Calculated properties

Formula; Space group; Method; Result
Mg2 Rh3 Zr3; No. 193; r²SCAN; "elastic constant C11 181 GPa; elastic constant C12 111 GPa; elastic constant C13 91.2 GPa; elastic constant C33 192 GPa; elastic constant C44 30.8 GPa"
Ge1 Hf1 Ru1; No. 189; r²SCAN; "Re ε_r at 633 nm wavelength 12; optical dielectric constant (imaginary part, 633 nm) 21"
La4GeTe3; Cmmm; r²SCAN+rVV10; mean atomic volume 33.2 Å³ per atom
Nb2 Pd1 Rh1; No. 123; r²SCAN; "zz component of the Nb electric-field-gradient tensor in its principal axis system -1.14 ×10²¹ V/m²; electric field gradient asymmetry η at the niobium nucleus 0.45; absolute value of the nuclear quadrupole coupling constant of niobium 8.85 MHz; highest zero-field quadrupole resonance frequency of the Nb nuclei 1.45 MHz; zz component of the Pd electric-field-gradient tensor in its principal axis system -0.36 ×10²¹ V/m²; electric field gradient asymmetry η at the palladium nucleus 0.00"